Computed values

r2SCAN+rVV10 run on clean W(110), reaction C3H7O* → C3H7* + O* at a full inhibitor layer of isopropanol (bound by iPrOH → C3H7O* + ½ H2; 4.0 per nm²), 1.48 nm² supercell (remark: an unconfirmed saddle; its electronic state is in doubt) finished: Bader net atomic charge of the reacting W at the saddle point = 0.13 e, Bader net atomic charge of the reacting C at the saddle point = 0.04 e, Bader net atomic charge of the reacting O at the saddle point = -1.15 e